Simulation summary

formula & symmetry & case & functional & result \\
\hline
SmCrS3 & Pnma & (101) surface, ending in S over Sm & DFT-r2SCAN & surface energy per unit area 0.71 J/m² \\
ordered Cd0.5Zn0.5Te & P-4m2 & vanadium at the zinc position, at the chemical potential limit most favorable to the defect & r²SCAN+rVV10 with HSE06 band edges & midgap formation energy 1.03 eV \\
Ag2CeGe2 & I4/mmm & (001)-oriented surface, terminated by half a plane of Ag, with Ge beneath & DFT-r2SCAN & perpendicular relaxation of the outermost silver atoms away from the slab's central plane -0.53 angstrom \\
AgNbRb2S4 & Fddd & iron at the niobium position & r²SCAN+rVV10 with HSE06 band edges & number of unpaired spins in charge state +1 2; number of unpaired spins in charge state 0 3; number of unpaired spins in charge state -1 4; number of unpaired spins in charge state -2 5 \\